Calculations on an O atom (bonded to 1 In and 2 Ga; 2.71 Å from the defect) at an O vacancy holding one H (charge +1; as H on metal; the missing O was bonded to 2 Ga and 1 Zn; nearest metals Ga at 1.7 Å, Ga at 1.7 Å, Zn at 2.6 Å, Ga at 3.5 Å and Zn at 3.5 Å) in amorphous In-Ga-Zn-O (In:Ga:Zn = 2:3:1) with r2SCAN meta-GGA (remark: such values missed their lab check; a learned potential made the glass; includes a lasting rearrangement of the glass) yield a quadrupole coupling C_Q of ¹⁷O of 4.81 MHz and a field-gradient asymmetry η of 0.39.
Calculations on an O atom (bonded to 3 In and 1 Ga; 3.94 Å from the defect) at interstitial H (charge +1; as a hydroxyl; nearest metals Ga at 2.5 Å, In at 2.5 Å, Ga at 2.7 Å, In at 2.7 Å and Ga at 3.0 Å) in non-crystalline In-Ga oxide of metal composition In:Ga = 3:1 with HSE06 on r²SCAN geometries (remark: such values missed their lab check; a learned potential made the glass; includes a lasting rearrangement of the glass) yield a quadrupole coupling C_Q of ¹⁷O of 2.44 MHz.